Formula	Space group	Case	Method	Remark	Mean electron mass [m_e]	lab value
KNaSe	P4/nmm	-	MS2	-	0.28	-
Ca3La3As2PS3	Cm	-	HSE06	doubtful	0.33	-
Cd3BeS2Te2	Pm	-	PBEsol	-	0.12	-
Rb3TcO4	I-42m	-2% uniaxial strain along [100]	WC	-	1.47	-
6H-SiC	P63mc	+1.8% shear strain between [11-20] and [1-100]	r2SCAN	-	0.50	unstrained SiC (6H, P63mc): electron mass = 0.69 m_e
AuCl3	P21/c	-	LDA	-	2.39	-
ordered ZnSiAs0.5PSb0.5	P1	-	PBEsol	-	0.23	-
fergusonite LuNbO4	-	+1% uniaxial strain along [010]	r²SCAN+SOC	-	1.80	-
ordered Sn0.5Ge0.5O2	P21/c	-	SCAN	-	0.22	-
ordered In0.125Al0.875As0.875P0.125	Cm	at 4 GPa	PBEsol	doubtful	0.31	-
K3BP2	C2/c	-	HSE06	-	0.69	-
Cs2PbF2Br4	C2/m	-	vdW-DF-cx	-	0.51	-
Mg3CdPbSeTe4	Cm	-	r2SCAN	-	0.54	-
PbZnTe2	P3m1	-	PBEsol	-	0.46	-
SrHgGeSe4	Ama2	at 2 GPa	r2SCAN	-	0.45	-
Sr5N2Se2	C2/m	at 2 GPa	PBEsol	-	0.24	-
Cs2KCoC6N6	Fm-3m	-	PBEsol	doubtful: two programs disagree under PBEsol	5.03	-
AlGaSe2	Cm	on the lattice of AlGaTe2	r²SCAN+D3(BJ)	-	0.19	-
ScSF	Pmmn	-	vdW-DF	-	1.65	-
Ca3Hf2S7	I4/mmm	-	HSE06	-	0.26	-
YBrClI	P-1	+0.5% uniaxial strain along [010]	rVV10	-	1.21	-
ordered MgS0.125Se0.875	P3m1	-1.5% biaxial strain in the (0001) plane	SCAN+rVV10	-	0.22	-
MgSn5O6	P4mm	at 3 GPa	rev-vdW-DF2	doubtful: the gap is so narrow that the bands may be inverted	0.30	-
Li3AgI4	Pc	-	r2SCAN	-	0.34	-
MnLi2SiTe4	I-42m	-	PBEsol	-	0.95	-
CaMg2CdSe4	Fmmm	-	SCAN+rVV10	-	0.32	-
ordered Mg0.5Zn0.5Pb2SnSe2S2	Pm	-	PBEsol	doubtful: the gap is so narrow that the bands may be inverted	0.24	-
AuInS2	P42/m	-	TASK	-	1.21	-
Ga2Ge2O7	C2/c	-	PBEsol	-	0.30	-
In2B3N5	I-4m2	-	TASK	-	0.25	-
rhombohedral Ba2BiTaO6	-	+2.4% shear strain between [1-100] and [0001]	PBEsol	-	0.47	-
SrGa2AsPO7	R3	-	PBEsol	-	2.08	-